Calculated properties

| crystal | case | theory | remark | thermochemical threshold energy at 0 K [eV] |
|---|---|---|---|---|
| gas-phase ion-pair formation e⁻ + HfCp(NMe2) → HfCp⁺ + NMe2⁻ + e⁻ | - | r²SCAN-D4//ωB97X-D3(BJ) | not checked against measurements; a ground state's spin is unsure | 9.26 |
| gas-phase ion-pair formation e⁻ + RuCp(SiH3)(CO)2 → RuCp(CO)2⁺ + SiH3⁻ + e⁻ | - | r²SCAN-D4//ωB97X-D3(BJ) | not checked against measurements | 8.74 |
| the gas-phase dissociative ionization e⁻ + NbOBr3 → NbBr3 + O⁺ + 2 e⁻ | - | PBE0-D3(BJ)//ωB97X-D3(BJ) | not checked against measurements | 21.10 |
| gas-phase dissociative ionization e⁻ + HNsBu2 → NsBu2⁺ (rearranged) + H + 2 e⁻ | parent molecule: di-sec-butylamine | r²SCAN-D4//ωB97X-D3(BJ) | - | 8.30 |
| gas-phase dissociative ionization e⁻ + SnMe3(NMe2) → SnMe2(NMe2)⁺ + CH3 + 2 e⁻ | - | PBE0-D3(BJ)//ωB97X-D3(BJ) | not checked against measurements | 8.70 |
| gas-phase dissociative ionization e⁻ + SiH3(OPh) → SiH2(OPh) + H⁺ + 2 e⁻ | - | PBE0-D3(BJ)//ωB97X-D3(BJ) | not checked against measurements | 17.36 |
| gas-phase dissociative electron attachment e⁻ + CMe → C⁻ + CH3 | - | B2GP-PLYP-D3(BJ)//ωB97X-D3(BJ) | not checked against measurements | 2.43 |
| gas-phase DEA reaction (CF₃)₂CHOH + e⁻ → CF₃CH(CF₂)OH + F⁻ | parent molecule: hexafluoroisopropanol | B2GP-PLYP-D3(BJ)//ωB97X-D3(BJ) | not checked against measurements | 1.86 |